With PBEsol, we obtain for a neutral missing Au atom (V_{Au}) (site 4 of 6) in monoclinic BaAu12 in C2/m (26-atom cell, Au-rich) a defect formation energy of 0.3 eV.
With r2SCAN, we obtain for a neutral missing W atom (V_{W}) (next to 3 Mo, 4 Ta and 7 W) in rhombohedral Ta2W4Mo in R-3m (28-atom cell, from the pure elements) a defect formation energy of 4.1 eV.
Calculations on a neutral missing Ti atom (V_{Ti}) (next to 6 C) in cubic Ti4C3N in Pm-3m (32-atom cell, from the pure elements) with r2SCAN yield a defect formation energy of 8.3 eV.
Calculations on a neutral missing Al atom (V_{Al}) (next to 2 Al and 10 Ni) in monoclinic Ni7Al3 in C2/m (30-atom cell, Ni-rich) with PBEsol yield a defect formation energy of 1.7 eV.
With r2SCAN+SOC, we obtain for a neutral Ga-on-Ge antisite (site 5 of 5) in Ti4GaGe7 in C2 (48-atom cell, from the pure elements) (remark: doubtful: it includes the strain energy of another functional's geometry) a defect formation energy of -0.1 eV.
With r2SCAN, we obtain for a neutral missing Te atom (Va_{Te}) (site 4 of 4) in trigonal MoVTe4 in P-3m1 (36-atom cell, from the pure elements) (remark: doubtful: it includes the strain energy of another functional's geometry) a defect formation energy of 1.8 eV.
Calculations on a neutral missing N atom (V_{N}) (site 1 of 2) in tetragonal Al5N4P in I-4m2 (50-atom cell, from the pure elements) with r2SCAN yield a defect formation energy of 5.4 eV.
Calculations on a neutral Hf antisite on the La site (Hf_{La}) in rhombohedral LaHfP2 in R-3m (28-atom cell, from the pure elements) with MS-PBEl (remark: doubtful: it includes the strain energy of another functional's geometry) yield a defect formation energy of 1.8 eV.